an unsupported (001) nanosheet comprising 6 cationic layers of orthorhombic Pca21-Hf0.5Zr0.5O2 (c as polar axis, alternating Hf and Zr planes, 1×2 cell, positive face terminated by 2 OH⁻ and negative face by 2 H⁺, 2 Nd for Hf with 1 O vacancy per cell of 53 Å², dopants in the outermost cation layer on the positive side) was studied in r2SCAN+rVV10 (remark: this method missed its lab check; includes a lasting rearrangement of the host; the doped film is only metastable with the dopants in the middle; includes a rearrangement of a face with the dopants in the middle), where its energy of segregation from the centre of the film (negative if favourable) equals -0.679 eV per Nd. an unsupported (100) nanosheet comprising 6 cationic layers of orthorhombic Pca21-ZrO2 (clean 1×2 slab, polar direction c, 1 V_O and 2 substitutional Nd on Zr sites per 51 Å² cell, dopants in cation layer 1 (surface)) was studied in r2SCAN on r2SCAN+rVV10 geometries (remark: the same calculation in r2SCAN+rVV10 missed its lab check; the doped film is only metastable; the doped film is only metastable with the dopants in the middle), where its energy of segregation from the centre of the film (negative if favourable) equals -0.819 eV per Nd.